Calculated properties

| crystal | symmetry | case | experimental value | functional | remark | result |
|---|---|---|---|---|---|---|
| MgHf₂B₆ | P6/mmm | at the lattice parameters of MgNb₂B₆ | - | vdW-DF-cx | - | theoretical band gap 0.0 eV |
| ScPt₃Ge | P4mm | at the lattice parameters of YPt₃Ge | - | DFT (r2SCAN) | - | mean distance to the nearest neighbour 2.500 Å; mean distance from the Sc site to its 12 nearest neighbours 3.110 Å |
| Mn₂SbBi | R3̄m | at the lattice parameters of Sc₂SbBi | - | rSCAN | - | magnetic moment 2.0 μB per atom |
| 2H-YCuO2 | P63/mmc | -4.5% biaxial strain in the (0001) plane | - | r2SCANh | - | theoretical smallest direct gap 3.810 eV; median energy of the optical transitions 8.252 eV |
| Cs₄HgP₂ | R3̄m | - | - | PET-OMAD-S (machine-learned potential) | without LO-TO splitting | highest zone-center phonon 322 cm⁻¹ |
| Zr3TiO8 | P-43m | - | - | DFT-LDA | - | formation energy -3.8 eV per atom |
| stannic oxide | I4̄2d | - | SnO2 (rutile, P42/mnm): band gap = 3.7 eV | Hartree-Fock | - | theoretical band gap 12.5 eV |
| Y₃IrAl₃SnGe | P6̄ | uniaxial [112̄0] strain of +1.5%, laterally clamped | - | DFT (r2SCAN) | - | mean distance to the nearest neighbour 2.777 Å; shortest distance from Ge to its first shell of neighbours 2.825 Å; longest distance from Ge to its first shell of neighbours 3.006 Å |